{"compound": "bare Cu(111) surface", "system": "reaction C2H5O* + H2O → EtOH + OH* at a full inhibitor layer of ethanol (bound by EtOH → C2H5O* + ½ H2; 4.7 per nm²), 1.48 nm² supercell, gas pressure 10 Pa", "method": "transition-state theory on optB88-vdW//r²SCAN+rVV10", "remark": "r2SCAN+rVV10 missed its lab check on layers' densities and losses; includes a rearrangement of the surface", "Arrhenius activation energy of the reaction from the adsorbed state (250 °C) [eV]": 0.26, "log10 of the rate constant of the reaction from the adsorbed state in s⁻¹ (250 °C)": 11.2}
{"compound": "bare Ru(0001) surface", "system": "reaction Hf(NMe2)4 → C8H23HfN4* + H* (by C-H scission; Hf(NMe2)4 = tetrakis(dimethylamido)hafnium) at a full inhibitor layer of bis(dimethylamino)dimethylsilane (bound by SiMe2(NMe2)2 → SiC6H17N2* + ½ H2; 1.9 per nm²), 1.57 nm² supercell, gas pressure 10 Pa", "method": "transition-state theory on r²SCAN+rVV10", "remark": "not checked against measurements; the inhibitors move aside, over an unknown barrier; with estimated vibrations", "Arrhenius activation energy of the reaction from the adsorbed state (250 °C) [eV]": 0.96, "log10 of the prefactor of the reaction from the adsorbed state in s⁻¹ (250 °C)": 8.6, "log10 of the rate constant of the reaction from the adsorbed state in s⁻¹ (250 °C)": -0.7, "log10 of the reverse rate constant in s⁻¹ (250 °C)": 6.9, "log10 of the reaction probability per collision (250 °C)": -13.7}
{"compound": "amorphous SiO2 with 4.1×10¹⁴ OH/cm²", "system": "reaction OH* + BuPO3H2 → O2P(OH)Bu* + H2O (BuPO3H2 = butylphosphonic acid), 1.45 nm² supercell, gas pressure 10 Pa", "method": "transition-state theory on HSE06-D3(BJ)//r²SCAN+rVV10", "remark": "r2SCAN+rVV10 missed its lab check on sticking probabilities; one patch of a glass that a learned potential made; the slab has a lower form", "Arrhenius activation energy of the reaction from the adsorbed state (250 °C) [eV]": 1.06, "log10 of the rate constant of the reaction from the adsorbed state in s⁻¹ (250 °C)": 1.9, "log10 of the reverse rate constant in s⁻¹ (250 °C)": 4.0, "log10 of the reaction probability per collision (250 °C)": -3.2}
{"compound": "amorphous HfO2 with 6.7×10¹⁴ OH/cm²", "system": "reaction O-H* + MoO2Cl2 → O-MoO2Cl* + HCl at a full inhibitor layer of trimethoxy(propyl)silane (bound by Si(nPr)(OMe)3 + H* → SiC5H13O2* + CH4O; 2.5 per nm²), less one molecule per cell,, 1.19 nm² supercell, gas pressure 10 Pa", "method": "transition-state theory on ωB97M-V//r²SCAN+rVV10", "remark": "not checked against measurements; an unconfirmed saddle; one patch of a glass that a learned potential made; with estimated vibrations", "Arrhenius activation energy of the reaction from the adsorbed state (400 °C) [eV]": 0.99, "log10 of the rate constant of the reaction from the adsorbed state in s⁻¹ (400 °C)": 5.8, "log10 of the reverse rate constant in s⁻¹ (400 °C)": 10.2, "log10 of the reaction probability per collision (400 °C)": -0.3}
{"compound": "amorphous TiO2 with 4.1×10¹⁴ OH/cm²", "system": "reaction O-H* + Mo(NMe2)4 → O-Mo(NMe2)3* + HNMe2 (Mo(NMe2)4 = tetrakis(dimethylamido)molybdenum), 1.46 nm² supercell, gas pressure 10 Pa", "method": "transition-state theory on HSE06-D3(BJ)//r²SCAN+rVV10", "remark": "r2SCAN+rVV10 missed its lab check on sticking probabilities; a lower path may exist; an electron probably moves on adsorption; one patch of a glass that a learned potential made", "Arrhenius activation energy of the reaction from the adsorbed state (250 °C) [eV]": 0.88, "log10 of the rate constant of the reaction from the adsorbed state in s⁻¹ (250 °C)": 3.8}
{"compound": "bare Mo(110) surface", "system": "reaction [O]* + MoCl5 → Cl* + [O]MoCl4 at a full inhibitor layer of CF3COOH (bound by CF3COOH → C2OF3* + O* + ½ H2; 3.9 per nm²), 1.54 nm² supercell, gas pressure 10 Pa", "method": "transition-state theory on optB88-vdW//r²SCAN+rVV10", "remark": "not checked against measurements; with estimated vibrations", "Arrhenius activation energy of the reaction from the adsorbed state (400 °C) [eV]": 0.63, "log10 of the rate constant of the reaction from the adsorbed state in s⁻¹ (400 °C)": 7.2, "log10 of the reverse rate constant in s⁻¹ (400 °C)": 12.0, "log10 of the reaction probability per collision (400 °C)": -4.5}
{"compound": "clean (100) surface of TiN", "system": "reaction Hf(NMe2)4 → C8H23HfN4* + H* (by C-H scission, on the surface's metal atoms; Hf(NMe2)4 = tetrakis(dimethylamido)hafnium) at a full inhibitor layer of butanal (bound by butanal → C4H7O* + ½ H2; 5.6 per nm²), less one molecule per cell,, 1.78 nm² supercell, gas pressure 10 Pa", "method": "transition-state theory on optB88-vdW//r²SCAN+rVV10", "remark": "not checked against measurements; a higher saddle may lie on the way; an unconfirmed saddle; with estimated vibrations", "Arrhenius activation energy of the reaction from the adsorbed state (250 °C) [eV]": 2.32, "log10 of the rate constant of the reaction from the adsorbed state in s⁻¹ (250 °C)": -14.6, "log10 of the reverse rate constant in s⁻¹ (250 °C)": 12.8, "log10 of the reaction probability per collision (250 °C)": -24.9}
{"compound": "amorphous Al2O3 with 7.2×10¹⁴ OH/cm²", "system": "reaction [C6H13S]* + Mo(CO)6 → [C6H13S]Mo(CO)5* + CO at a full inhibitor layer of hexanethiol (bound by HexSH + OH* → C6H13S* + H2O; 4.5 per nm²), 1.11 nm² supercell, gas pressure 10 Pa", "method": "transition-state theory on ωB97M-V//r²SCAN+rVV10", "remark": "not checked against measurements; from a constrained structure, not a true saddle; one patch of a glass that a learned potential made; the slab has a lower form; with estimated vibrations", "Arrhenius activation energy of the reaction from the adsorbed state (250 °C) [eV]": 3.11, "log10 of the rate constant of the reaction from the adsorbed state in s⁻¹ (250 °C)": -17.7, "log10 of the reverse rate constant in s⁻¹ (250 °C)": -2.9, "log10 of the reaction probability per collision (250 °C)": -30.7}
{"compound": "Cu2O(100) with 5.6 bridging OH/nm² (model of native copper oxide)", "system": "reaction O-H* + AlMe2(OiPr) → O-AlMe2* + iPrOH (AlMe2(OiPr) = isopropoxodimethylaluminium), 1.43 nm² supercell, gas pressure 10 Pa", "method": "transition-state theory on rev-vdW-DF2//r²SCAN+rVV10", "remark": "this method missed its lab check on sticking probabilities; includes a rearrangement of the surface", "Arrhenius activation energy of the reaction from the adsorbed state (250 °C) [eV]": 0.39, "log10 of the rate constant of the reaction from the adsorbed state in s⁻¹ (250 °C)": 9.7}
{"compound": "bare W(110) surface", "system": "reaction Mo(CO)6 → Mo(CO)5* + CO* at a full inhibitor layer of iodoethane (bound by EtI → C2H4* + I* + ½ H2; 2.7 per nm²), 1.48 nm² supercell, gas pressure 10 Pa", "method": "transition-state theory on r²SCAN+rVV10", "remark": "not checked against measurements; from a constrained structure, not a true saddle; the inhibitors move aside, over an unknown barrier; the top may be a constrained point on the way into the layer; with estimated vibrations", "Arrhenius activation energy of the reaction from the adsorbed state (250 °C) [eV]": 0.41, "log10 of the prefactor of the reaction from the adsorbed state in s⁻¹ (250 °C)": 10.0, "log10 of the rate constant of the reaction from the adsorbed state in s⁻¹ (250 °C)": 6.0, "log10 of the reverse rate constant in s⁻¹ (250 °C)": 0.6, "log10 of the forward rate per site in s⁻¹, ignoring the reverse reaction (250 °C)": -2.9}
{"compound": "amorphous Si3N4 with 4.3 NH2 and 4.3 NH per nm²", "system": "reaction [C2H2N3]* + Mo(CO)6 → [C2H2N3]Mo(CO)5* + CO at a full inhibitor layer of 1,2,4-triazole (bound by triazole + NH2* → C2H2N3* + NH3; 3.4 per nm²), 1.16 nm² cell, gas at 10 Pa", "method": "transition-state theory on rev-vdW-DF2//r²SCAN+rVV10", "remark": "not checked against measurements; its edge-sharing tetrahedra may be unusually reactive; one patch of a glass that a learned potential made; the slab has a lower form; with estimated vibrations", "Arrhenius activation energy of the reaction from the adsorbed state (250 °C) [eV]": 1.28, "log10 of the rate constant of the reaction from the adsorbed state in s⁻¹ (250 °C)": 0.7, "log10 of the reverse rate constant in s⁻¹ (250 °C)": 6.3, "log10 of the reaction probability per collision (250 °C)": -11.7}
{"compound": "hydroxylated m-ZrO2(-111) slab carrying 4.5 bridging OH per nm²", "system": "reaction O-H* + Ru(EtCp)2 → O-Ru(EtCp)* + EtCpH (Ru(EtCp)2 = bis(ethylcyclopentadienyl)ruthenium) at a full inhibitor layer of aniline (bound by aniline + OH* → C6H6N* + H2O; 2.3 per nm²), 1.33 nm² supercell, gas pressure 10 Pa", "method": "transition-state theory on r²SCAN+rVV10", "remark": "not checked against measurements; from a constrained structure, not a true saddle; with estimated vibrations", "Arrhenius activation energy of the reaction from the adsorbed state (250 °C) [eV]": 1.98, "log10 of the prefactor of the reaction from the adsorbed state in s⁻¹ (250 °C)": 12.5, "log10 of the rate constant of the reaction from the adsorbed state in s⁻¹ (250 °C)": -6.6, "log10 of the reaction probability per collision (250 °C)": -16.1}